| Formula | Symmetry | Method | Result |
|---|---|---|---|
| CsRbNiI4 | P21/m | r2SCAN+U+rVV10 | average QTAIM atomic volume of Cs 41.5 Å3; average QTAIM atomic volume of Rb 29.3 Å3; average QTAIM atomic volume of Ni 15.2 Å3; average QTAIM atomic volume of I 52.8 Å3 |
| Ag3SnP7 | P21/m | r2SCAN | average QTAIM atomic volume of Ag 20.6 Å3; average QTAIM atomic volume of Sn 20.8 Å3; average QTAIM atomic volume of P 19.8 Å3 |
| BaPd5 | P6/mmm | r2SCAN | average QTAIM atomic volume of Ba 23.6 Å3; average QTAIM atomic volume of Pd 18.5 Å3 |
| Ag3InS3 | P21/c | r2SCAN | average QTAIM atomic volume of Ag 20.0 Å3; average QTAIM atomic volume of In 18.2 Å3; average QTAIM atomic volume of S 25.0 Å3 |
| Zr12TiIn3 | P4/mmm | r2SCAN | average QTAIM atomic volume of Zr 21.0 Å3; average QTAIM atomic volume of Ti 17.8 Å3; average QTAIM atomic volume of In 28.8 Å3 |
| low-temperature 4H-SrMnO3 | - | r2SCAN+U | average QTAIM atomic volume of Sr 15.7 Å3; average QTAIM atomic volume of Mn 6.5 Å3; average QTAIM atomic volume of O 12.1 Å3 |
| Fr2TlF5 | P4/mmm | r2SCAN | average QTAIM atomic volume of Fr 40.8 Å3; average QTAIM atomic volume of Tl 14.6 Å3; average QTAIM atomic volume of F 17.2 Å3 |
| La2VN3 | Immm | r2SCAN | average QTAIM atomic volume of La 19.0 Å3; average QTAIM atomic volume of V 11.7 Å3; average QTAIM atomic volume of N 14.0 Å3 |
| DyCdGa | P-62m | r2SCAN | average QTAIM atomic volume of Dy 18.5 Å3; average QTAIM atomic volume of Cd 22.9 Å3; average QTAIM atomic volume of Ga 23.9 Å3 |
| Cr3(P2O7)2 | P-1 | r2SCAN+U | average QTAIM atomic volume of Cr 8.9 Å3; average QTAIM atomic volume of P 2.7 Å3; average QTAIM atomic volume of O 14.1 Å3 |
| BaSnBi | Immm | r2SCAN+rVV10 | average QTAIM atomic volume of Ba 31.1 Å3; average QTAIM atomic volume of Sn 39.3 Å3; average QTAIM atomic volume of Bi 42.9 Å3 |
| TlHgIBr2 | P21/m | r2SCAN+rVV10 | average QTAIM atomic volume of Tl 32.3 Å3; average QTAIM atomic volume of Hg 25.1 Å3; average QTAIM atomic volume of I 46.4 Å3; average QTAIM atomic volume of Br 36.0 Å3 |
| Ta4BAs | P4/mcc | r2SCAN | average QTAIM atomic volume of Ta 15.5 Å3; average QTAIM atomic volume of B 11.2 Å3; average QTAIM atomic volume of As 17.4 Å3 |
| Sr2Pt4ZnIn3 | P-4m2 | r2SCAN | average QTAIM atomic volume of Sr 19.4 Å3; average QTAIM atomic volume of Pt 28.2 Å3; average QTAIM atomic volume of Zn 16.2 Å3; average QTAIM atomic volume of In 19.6 Å3 |
| Sr2PtCu3 | Pmm2 | r2SCAN | average QTAIM atomic volume of Sr 19.1 Å3; average QTAIM atomic volume of Pt 29.8 Å3; average QTAIM atomic volume of Cu 21.7 Å3 |
| Na6Po2O | P-3m1 | r2SCAN | average QTAIM atomic volume of Na 10.8 Å3; average QTAIM atomic volume of Po 66.0 Å3; average QTAIM atomic volume of O 25.3 Å3 |
| Na2MgSiO4 | Pc | r2SCAN | average QTAIM atomic volume of Na 8.8 Å3; average QTAIM atomic volume of Mg 5.1 Å3; average QTAIM atomic volume of Si 2.8 Å3; average QTAIM atomic volume of O 18.8 Å3 |
| Sr2Pt3CuGe4 | P-4m2 | r2SCAN | average QTAIM atomic volume of Sr 17.7 Å3; average QTAIM atomic volume of Pt 24.7 Å3; average QTAIM atomic volume of Cu 15.7 Å3; average QTAIM atomic volume of Ge 17.4 Å3 |
| Na2ZnSi | Cmcm | r2SCAN | average QTAIM atomic volume of Na 10.8 Å3; average QTAIM atomic volume of Zn 26.4 Å3; average QTAIM atomic volume of Si 42.3 Å3 |
| LiPdPtGa | I-4m2 | r2SCAN | average QTAIM atomic volume of Li 2.9 Å3; average QTAIM atomic volume of Pd 17.9 Å3; average QTAIM atomic volume of Pt 21.8 Å3; average QTAIM atomic volume of Ga 11.6 Å3 |
| Mg4Au3 | R-3m | r2SCAN | average QTAIM atomic volume of Mg 6.5 Å3; average QTAIM atomic volume of Au 36.0 Å3 |
| C14H18Cl2N2O2Ti | Cc | r2SCAN+rVV10 | average QTAIM atomic volume of N 12.6 Å3; average QTAIM atomic volume of H 6.5 Å3; average QTAIM atomic volume of Ti 7.7 Å3; average QTAIM atomic volume of C 10.4 Å3; average QTAIM atomic volume of O 14.3 Å3; average QTAIM atomic volume of Cl 32.1 Å3 |
| NdFeGe2 | P-1 | r2SCAN | average QTAIM atomic volume of Nd 20.4 Å3; average QTAIM atomic volume of Fe 13.9 Å3; average QTAIM atomic volume of Ge 21.6 Å3 |
| CrOBr | Pmmn | r2SCAN+U+rVV10 | average QTAIM atomic volume of Cr 8.6 Å3; average QTAIM atomic volume of O 11.9 Å3; average QTAIM atomic volume of Br 31.7 Å3 |